Computed values

compound  space group  system  method  remark  E$_{form}$ [eV]
strontium tungsten oxide SrW$_4$O$_{12}$  Im$\bar{3}$m  H$_\text{i}^{0}$ defect, 34-atom cell, from the pure elements  r2SCAN meta-GGA  doubtful: the cell's symmetry or starting geometry may have kept it from a lower structure  3.39
MgTiPd$_{14}$ intermetallic  P4/mmm  O$_\text{i}^{0}$ defect, 32-atom cell, from the pure elements  r2SCAN meta-GGA  -  -0.79
InNb$_4$SiC$_2$  P$\bar{6}$m2  v$_\text{Si}^{0}$ defect, 32-atom cell, from the pure elements  PET-OMat-S (machine-learned potential)  -  1.88
Zr$_5$AlSn$_2$ intermetallic  C2/c  v$_\text{Al}^{0}$ defect, 32-atom cell, from the pure elements  SG4  doubtful: it includes the strain energy of another functional's geometry  3.75